Computed values

Q: What does PET-OMAD-S (machine-learned potential) give for Cs₂I₆Nb (Fm3̄m) (remark: without LO-TO splitting)?
A: The highest optical phonon frequency at Γ is 182 cm^-1.

Task: estimate the PET-OMat-S (machine-learned potential) result for GeNiTi (P6̄m2).
Answer: cell volume per atom 13.9 Å^3/atom

Q: What does HSEsol give for MoO₆Sr₃ (C2/m)?
A: The calculated Eg is 3.52 eV.

Task: estimate the rMS-RPBEl result for C₃Nb₃Ti (R3m).
Answer: density of electronic states g(E) within roughly 0.2 eV on either side of the Fermi level 0.540 states/eV per atom

Task: estimate the DFT-HSE06 result for spinel magnesium ferrite (remark: not the ground state; doubtful).
Answer: calculated Eg 2.37 eV

Q: What does r²SCANh give for alpha-SnSe (Pnma) (+1.12% shear strain between [010] and [001])?
A: The calculated Eg is 1.26 eV.
Measurements on unstrained SnSe (Pnma) find a band gap of 0.9 eV (approximate).

Task: estimate the rMS-RPBEl result for β-chromium heminitride (P3̄1m) (-1.6% uniaxial strain along [0001]).
Answer: calculated Eg 0.00 eV
Experimentally, unstrained Cr2N (P-31m) has a band gap of 0 eV (metallic, no gap).

Q: What does DFT-PBEsol give for S₇SeSn₂Zr₂ (Cm)?
A: The cell volume per atom is 23.4 Å^3/atom.